{"compound": "amorphous oxide of Ga and Zn in the atomic ratio 1:5", "system": "Zn atom (bonded to 4 O at 1.93 to 2.00 Å), defect-free, quenched sample 3", "method": "r2SCAN", "remark": "such values missed their lab check; a learned potential made the glass", "zinc-67 quadrupolar coupling C_Q [MHz]": 24.8, "asymmetry parameter of the nuclear quadrupole interaction": 0.16}
{"compound": "amorphous In-Ga-Zn oxide (In:Ga:Zn = 1:1:4)", "system": "Zn atom (bonded to 3 O; to 4 O without the defect; 1.74 Å from the defect) at an O vacancy (charge 0; the missing O was bonded to 1 In, 1 Ga and 2 Zn; nearest metals Ga at 1.6 Å, Zn at 1.7 Å, In at 2.1 Å, Zn at 2.6 Å and Ga at 3.3 Å)", "method": "LAK on r2SCAN geometries", "remark": "such values missed their lab check; a learned potential made the glass", "zinc-67 quadrupolar coupling C_Q [MHz]": -12.8}
{"compound": "amorphous Ga-Zn oxide (Ga:Zn = 1:1)", "system": "Zn atom (bonded to 4 O; to 3 O without the defect; 2.19 Å from the defect) at interstitial H (charge -1; as a hydroxyl; nearest metals Zn at 2.2 Å, Zn at 2.3 Å, Ga at 2.4 Å, Ga at 2.5 Å and Zn at 2.6 Å)", "method": "r2SCAN", "remark": "such values missed their lab check; a learned potential made the glass; metals trap two of the electrons; includes a lasting rearrangement of the glass; the sign means little, as η is near 1", "zinc-67 quadrupolar coupling C_Q [MHz]": 11.8, "asymmetry parameter of the nuclear quadrupole interaction": 0.90}
{"compound": "amorphous oxide of In and Zn in the atomic ratio 2:1", "system": "Zn atom (bonded to 4 O; 2.73 Å from the defect) at interstitial H (charge -1; as H on metal; nearest metals Zn at 1.6 Å, Zn at 2.2 Å, Zn at 2.7 Å, In at 2.8 Å and Zn at 3.0 Å)", "method": "HSE06 on r2SCAN geometries", "remark": "such values missed their lab check; a learned potential made the glass; usually not the lowest form at this charge; includes a lasting rearrangement of the glass", "zinc-67 quadrupolar coupling C_Q [MHz]": 22.1}
{"compound": "amorphous oxide of In and Zn in the atomic ratio 1:3", "system": "Zn atom (bonded to 5 O; 3.57 Å from the defect) at an O vacancy (charge +2; the missing O was bonded to 1 In and 3 Zn; nearest metals Zn at 2.4 Å, In at 2.4 Å, Zn at 2.5 Å, Zn at 2.7 Å and Zn at 2.9 Å)", "method": "r2SCAN", "remark": "such values missed their lab check; a learned potential made the glass; the sign means little, as η is near 1", "zinc-67 quadrupolar coupling C_Q [MHz]": 18.3, "asymmetry parameter of the nuclear quadrupole interaction": 0.99}
{"compound": "amorphous oxide of Ga and Zn in the atomic ratio 1:2", "system": "Zn atom (bonded to 5 O; 3.58 Å from the defect) at an O vacancy holding one H (charge +1; as H on metal; the missing O was bonded to 1 Ga and 3 Zn; nearest metals Ga at 1.8 Å, Zn at 2.3 Å, Zn at 2.4 Å, Zn at 2.5 Å and Zn at 3.6 Å)", "method": "r2SCAN", "remark": "such values missed their lab check; a learned potential made the glass", "zinc-67 quadrupolar coupling C_Q [MHz]": 13.6, "asymmetry parameter of the nuclear quadrupole interaction": 0.63}
{"compound": "amorphous oxide of In and Zn in the atomic ratio 1:5", "system": "Zn atom (bonded to 2 O and 1 H; to 4 O without the defect; 1.73 Å from the defect) at interstitial H (charge -1; as H on metal; nearest metals Zn at 1.7 Å, Zn at 1.7 Å, Zn at 1.9 Å, Zn at 3.1 Å and Zn at 3.2 Å)", "method": "r2SCAN", "remark": "such values missed their lab check; a learned potential made the glass; usually not the lowest form at this charge", "zinc-67 quadrupolar coupling C_Q [MHz]": 46.8, "asymmetry parameter of the nuclear quadrupole interaction": 0.89}
{"compound": "a-In–Ga–Zn–O with cation ratio In:Ga:Zn = 1:1:2", "system": "Zn atom (bonded to 3 O; to 4 O without the defect; 1.60 Å from the defect) at an O vacancy (charge 0; the missing O was bonded to 1 Ga and 2 Zn; nearest metals Zn at 1.6 Å, Ga at 1.6 Å, Zn at 2.1 Å, Zn at 3.3 Å and Ga at 3.3 Å)", "method": "r2SCAN", "remark": "such values missed their lab check; a learned potential made the glass; includes a lasting rearrangement of the glass; the sign means little, as η is near 1", "zinc-67 quadrupolar coupling C_Q [MHz]": 11.0, "asymmetry parameter of the nuclear quadrupole interaction": 0.98}
{"compound": "amorphous oxide of In and Zn in the atomic ratio 1:1", "system": "Zn atom (with a share of the trapped electrons; neighbours O at 1.95, 1.98 and 2.05 Å; nearest metal In at 2.64 Å; 1.61 Å from the defect) at an O vacancy (charge 0; the missing O was bonded to 3 In and 1 Zn; nearest metals Zn at 1.6 Å, In at 2.0 Å, In at 2.0 Å, In at 2.9 Å and In at 3.1 Å)", "method": "HSE06 on r2SCAN geometries", "remark": "such values missed their lab check; a learned potential made the glass", "zinc-67 quadrupolar coupling C_Q [MHz]": 11.3, "asymmetry parameter of the nuclear quadrupole interaction": 0.58}
{"compound": "a-In–Ga–Zn–O with cation ratio In:Ga:Zn = 2:1:1", "system": "Zn atom (bonded to 4 O; 3.88 Å from the defect) at an O vacancy holding one H (charge -1; as H on metal; the missing O was bonded to 1 In, 2 Ga and 1 Zn; nearest metals Ga at 1.6 Å, Ga at 1.6 Å, Zn at 2.1 Å, In at 2.1 Å and In at 3.7 Å)", "method": "HSE06 on r2SCAN geometries", "remark": "such values missed their lab check; a learned potential made the glass; it may ionize in a larger cell; metals trap two of the electrons, and in HSE06 such forms are almost never as stable as charge +1", "zinc-67 quadrupolar coupling C_Q [MHz]": -21.0}
{"compound": "amorphous oxide of In and Zn in the atomic ratio 1:2", "system": "Zn atom (bonded to 4 O at 1.94 to 2.08 Å), defect-free, quenched sample 7", "method": "HSE06 on r2SCAN geometries", "remark": "such values missed their lab check; a learned potential made the glass", "zinc-67 quadrupolar coupling C_Q [MHz]": 18.2}
{"compound": "a-In–Ga–Zn–O with cation ratio In:Ga:Zn = 1:4:1", "system": "Zn atom (bonded to 4 O; 3.92 Å from the defect) at interstitial H (charge -1; as a hydroxyl; nearest metals Ga at 2.3 Å, Ga at 2.5 Å, Ga at 2.5 Å, Ga at 2.9 Å and In at 3.3 Å)", "method": "r2SCAN", "remark": "such values missed their lab check; a learned potential made the glass; metals trap two of the electrons, and in HSE06 such forms are almost never as stable as charge +1; includes a lasting rearrangement of the glass", "zinc-67 quadrupolar coupling C_Q [MHz]": -14.8, "asymmetry parameter of the nuclear quadrupole interaction": 0.56}
{"compound": "amorphous In-Ga-Zn oxide (In:Ga:Zn = 2:3:1)", "system": "Zn atom (bonded to 4 O at 1.85 to 2.13 Å), defect-free, quenched sample 8", "method": "r2SCAN", "remark": "such values missed their lab check; a learned potential made the glass", "zinc-67 quadrupolar coupling C_Q [MHz]": -33.5, "asymmetry parameter of the nuclear quadrupole interaction": 0.36}